r2SCAN+rVV10 run on Cu4Hf7S16 (space group No. 166) finished: net magnetization = 0.00 μB per atom
r2SCAN meta-GGA run on Li3Sb(OH)6Cl2 (space group No. 166) finished: net magnetization = 0.00 μB per atom
r2SCAN meta-GGA run on Nb2S (space group No. 129) finished: net magnetization = 0.00 μB per atom
r2SCAN meta-GGA run on příbramite (CuSbSe2) (space group Pnma) finished: net magnetization = 0.00 μB per atom
r2SCAN meta-GGA run on Sr29La2O32 (space group No. 12) finished: net magnetization = 0.00 μB per atom
r2SCAN+rVV10 run on K2LiGdH6 (space group No. 225) finished: net magnetization = 0.00 μB per atom
r2SCAN+rVV10 run on Mg2CdTeSe2 (space group Cmc21) finished: net magnetization = 0.00 μB per atom
r2SCAN meta-GGA run on Fe12B4As3 (space group No. 131) (remark: the magnetic order is undecided) finished: net magnetization = 1.55 μB per atom
r2SCAN meta-GGA run on Zr3Ge2As (space group No. 119) finished: net magnetization = 0.00 μB per atom
r2SCAN meta-GGA run on Pt2PbTe (space group No. 187) finished: net magnetization = 0.00 μB per atom
r2SCAN meta-GGA run on KTa7V2C9 (space group No. 123) finished: net magnetization = 0.00 μB per atom
r2SCAN+D4 run on laitakarite (Bi4Se2S) finished: net magnetization = 0.00 μB per atom
r2SCAN meta-GGA run on ScTiN2 (space group No. 129) finished: net magnetization = 0.00 μB per atom
r2SCAN meta-GGA run on Dy3O4I (space group No. 123) (remark: 4f moments left out) finished: net magnetization = 0.00 μB per atom
r2SCAN meta-GGA run on Sc2C (space group P-3m1) finished: net magnetization = 0.00 μB per atom
r2SCAN+rVV10 run on SrMgTe2 (space group No. 140) finished: net magnetization = 0.00 μB per atom